Calculated properties

compound & system & method & remark & energy change on adsorption of the intact molecule (negative if bound) [eV] \\
\hline
methylated amorphous SiO2 (a model of SiOCH), with 2.8 Si-CH3 and 1.4 OH per nm² & ethanol adsorbed, 1.45 nm² cell & rev-vdW-DF2//r2SCAN+rVV10 & not checked against measurements; one patch of a glass that a learned potential made; the slab may have a lower form & -0.73 \\